DFT results

With transition-state theory on optB88-vdW//r2SCAN+rVV10 (no better than guessing on published processes), we obtain for the initial uptake of bis(ethylbenzene)molybdenum with no inhibitor on bare Mo(110) as against amorphous TiO2 with 4.1 × 10¹⁴ OH/cm² (precursor at 10 Pa) (remark: r2SCAN+rVV10 missed its lab check on sticking probabilities; first steps on ideal surfaces, not a film's selectivity; one patch of a glass that a learned potential made; the limits are for a further step that takes 1 s or no time; this approach missed its lab check on selectivity; uptake on Mo(110) may be too high; uptake on TiO2 may be too low) a lower limit of log10 of the uptake rate on Mo(110) over that on TiO2 (250 °C) of 0.0, a lower limit of log10 of the uptake rate on Mo(110) over that on TiO2 (350 °C) of 0.0, a upper limit of log10 of the uptake rate on Mo(110) over that on TiO2 (250 °C) of 4.6 and a upper limit of log10 of the uptake rate on Mo(110) over that on TiO2 (350 °C) of 7.0.